Simulation summary

Ag_Pt (site 1 of 4) in monoclinic La₃YPt₈ intermetallic (Cm) (substitution level 1/24) was studied in LDA (remark: doubtful: it includes the strain energy of another functional's geometry), where its ΔE_sub equals 1.44 eV.

Bi_Te (site 2 of 4) in trigonal HfTiSe₂Te₂ (P3m1) (substitution level 1/12) was studied in vdW-DF2 (remark: doubtful: it includes the strain energy of another functional's geometry), where its ΔE_sub equals 1.32 eV.

Within PBEsol+D3(BJ)-ATM, the (010) surface of Ca2SiS4 (Fddd) (11.9 Å film) is found to have a calculated minimum vertical band gap of 2.722 eV.

A (010) slab of monoclinic SrTlO₂Br (P2₁/m) (film 4.4 angstroms in thickness) was studied in PBEsol+D3(BJ) (remark: doubtful: it includes the strain energy of another functional's geometry), where its specific surface energy equals 0.58 J/m2.

Within PBEsol, a (100) slab of tetragonal Sr₄Sb₂N (I4/mmm) (film 12.6 angstroms in thickness) is found to have a density of states within about 0.2 eV of the Fermi energy of 0.726 states/eV per atom.

Within r2SCAN+rVV10, a (101̄0) slab of hexagonal Mg₃PdGa₂Al₃ intermetallic (P6̄2m) (film 17.8 angstroms in thickness) is found to have a work function Φ of 4.09 eV.

A (110) slab of half-Heusler MgPdSb (film 11.1 angstroms in thickness) was studied in HISS, where its work function Φ equals 4.49 eV.

Sc_Zr in monoclinic silver iron zirconium fluoride (AgFeZr₂F₁₁) (C2/m) (substitution level 1/4) was studied in MN15, where its calculated gap between the highest occupied and lowest unoccupied levels equals 0.000 eV, its total spin magnetic moment of the cell equals 9 μ_B and its maximum local spin moment equals 4.121 μ_B.

A (100) slab of tetragonal AmOCl (P4/nmm) (film 9.9 angstroms in thickness) was studied in HSEsol (remark: doubtful), where its calculated bandgap energy equals 2.11 eV.

Within LDA, a 2D form of rhombohedral cadmium chloride (CdCl₂) (R3̄m) (1-layer-thick film) is found to have a conduction band minimum below the vacuum level of 4.40 eV.

Within r2SCAN, BiSb3Te6 (Imm2) is found to have a formation energy per atom of 0.02 eV per atom.

Within HSE06, Cu_Ag in tetragonal W₄Ag intermetallic (I4/m) (substitution level 1/5) is found to have a density of states within about 0.4 eV of the Fermi energy of 0.559 states/eV per atom.

tetragonal RuAl₃ intermetallic (P4₂/mnm) was studied in TPSS (remark: doubtful: the gap is so narrow that the bands may be crossed or inverted), where its calculated bandgap energy equals 0.10 eV.

Within rev-vdW-DF2, Cl substituting for Te (site 5 of 6) in HfMo3Se2Te6 (P3m1) (1 in 24) (remark: doubtful: it includes the strain energy of another functional's geometry) is found to have a ΔE_sub of -0.34 eV.

Within r2SCAN, a (112̄0) slab of rhombohedral cadmium zinc selenide (CdZnSe₂) (R3m) (film 6.2 angstroms in thickness) is found to have a specific surface energy of 0.38 J/m2.

A (010) slab of orthorhombic Pb₄SnS₃Se₂ (Imm2) (film 11.9 angstroms in thickness) was studied in HISS+SOC (remark: doubtful: it includes the strain energy of another functional's geometry), where its specific surface energy equals 0.01 J/m2.